Simulation summary

| Crystal | Symmetry | System | Method | Remark | Formation energy [eV] |
|---|---|---|---|---|---|
| rhombohedral Ti3Pd2Al2 | R-3m, no. 166 | neutral Al-on-Ti antisite (next to 6 Al, 4 Pd and 4 Ti), supercell size: 28 atoms, reference: pure elements | SOGGA | doubtful: it includes the strain energy of another functional's geometry | -0.57 |
| InGaSSe | R3m | neutral In vacancy (next to 1 Ga and 3 S), 32-atom cell, from the pure elements | r²SCAN+D3(BJ) | - | 3.79 |
| monoclinic Y3Zn4Ga4 | C2/m, no. 12 | neutral missing Zn atom, supercell size: 33 atoms, reference: pure elements | r2SCAN | - | 1.22 |
| orthorhombic ZrCu4Al8 | Immm, no. 71 | neutral missing Cu atom, supercell size: 26 atoms, reference: pure elements | HSE06 | doubtful: it includes the strain energy of another functional's geometry | 0.70 |
| La4YLuO9 | Cm | neutral O vacancy (next to 2 La and 2 Lu), 30-atom cell, from the pure elements | HSE06 | - | 6.56 |
| rhombohedral Ru2CoNi2Al3 | R3m, no. 160 | neutral missing Ru atom (8-fold site), supercell size: 32 atoms, reference: pure elements | PBEsol | - | 0.80 |
| rhombohedral Mg3Ni2In2 | R-3m, no. 166 | neutral missing In atom, supercell size: 28 atoms, reference: pure elements | HSE06 | doubtful: it includes the strain energy of another functional's geometry | 1.83 |
| monoclinic MgAgF4 | P21/c, no. 14 | neutral missing Ag atom, supercell size: 24 atoms, reference: pure elements | PET-MAD-S 1.6 (machine-learned potential) | - | 3.05 |